Task: estimate the r2SCAN with HSE06 band edges result for a Si dopant on an O site in β-gallia (C2/m) (on the 4i (0.5, 0, 0.76) site) (remark: further charges may be stable).
Answer: zero-phonon line for hole capture in charge state +2 2.53 eV, reorganisation energy λ for hole capture by a centre of charge +2 1.15 eV, mean phonon energy of the q → q + 1 hole-capture transition with q = +2 57 meV, lower limit on the Huang–Rhys factor for hole capture by a center of charge +2 20.0, classical NMP hole-capture barrier (initial charge state +2) 0.41 eV and luminescence band maximum for radiative capture of a hole by the defect with charge +2 1.38 eV

Q: What does HSE06 give for a Zn dopant on a Mg site in Mg3Rb4H10 (Cmce) (Wyckoff site 4a, x = 0, y = 0, z = 0)?
A: The E(2+/0) - E_VBM is 1.78 eV and the E_CBM - E(2+/0) is 2.69 eV.

Q: What does r2SCAN give for a small electron polaron in Hf2N2Se (P63/mmc) (remark: no self-trapped carrier was found)?
A: The self-trapping energy is 0.00 eV.

Task: estimate the r2SCAN result for the (110) surface of NaAlO2 (Pna21) (ending in NaO over Na).
Answer: surface energy 1.45 J/m2